| crystal | space group | system | method | remark | result |
|---|---|---|---|---|---|
| Sc5Ga2N7 | C2/m | (001) surface, 13.7 Å film | TASK | - | ionization potential (IP) 3.3 eV |
| AuAg3 | C2/m | (010) surface plane, 5.7 Å thick film | hybrid DFT (HSE06) | - | density of states N(E) averaged over approximately E_F ± 0.2 eV 0.287 states/eV per atom |
| BaSr2LaRuZnO8 | Amm2 | - | DFT-PBEsol | doubtful: the cell and its end members may not have kept one structure | Sr3LaRuZnO8–Ba3LaRuZnO8 mixing energy (Amm2 endmembers as reference) 4.090 meV/atom |
| Pd2Cu3Ga8 | Cmmm | (010) surface plane, 6.1 Å thick film | optPBE-vdW | - | work function 4.7 eV |
| Nb6VPt | I4/mmm | (100) surface plane, 6.8 Å thick film | r2SCAN+SOC | doubtful: it includes the strain energy of another functional's geometry | surface energy γ 2.3 J/m2 |
| SrMg6In2 | P4/mmm | - | MACE-MPA-0 (machine-learned potential) | - | formation enthalpy -0.1 eV/atom |
| Mn3Sn | - | (10-10) slab, thickness ≈ 9 Å, Pb substituted for the outermost Sn | BEEF-vdW | - | total magnetic moment per atom 1.2 μB per atom |
| Ce4B3C5 | Pmm2 | - | optB86b-vdW | - | density of states N(E) averaged over approximately E_F ± 0.4 eV 0.873 states/eV per atom |
| SrCuNiF6 | C2 | neutral F(i) center, 27-atom cell, μ_i = μ_i(pure element) | r2SCAN+rVV10 | - | defect formation enthalpy ΔH_f -1.2 eV |
| ZnAl2O4 spinel | Fd-3m | - | DD-RSH-CAM | - | computed largest gap near E_F 8.091 eV; computed energy gap between occupied and unoccupied states 8.091 eV |
| ScTlIn2Cl6 | R3 | Mg substituting for Tl, 1 in 4 | DFT-PBEsol | - | average nearest-neighbor distance at the 6-coordinate dopant site 2.823 Å; change in cell volume per atom -2.439 % |
| Zr4CoGa | P4/mcc | (101) surface plane, 6.2 Å thick film | vdW-DF-C09 | - | density of states N(E) averaged over approximately E_F ± 0.2 eV 1.218 states/eV per atom |